Calculated properties

Crystal	System	Functional	Remark	O 1s XPS peak position on a binding-energy scale zeroed at the adsorbate-free surface's vacuum level and calibrated with one measured line [eV]	O 1s relative binding energy (substrate line set to zero) [eV]
α-cristobalite SiO2(101) surface with 2.4 OSi(CH3)3 and 2.4 OH groups per nm²	surface O atom (bonded to H and Si, and to Al of the adsorbate; 3.4 Å below the adsorbate-free surface's top heavy atom) beside intact adsorbed AlMe2Cl, adsorption density 0.61 nm⁻²	PBEsol ΔSCF on r2SCAN+rVV10 geometries	its lab check passed, but had no case like this; one of several forms of this termination	539.03	1.81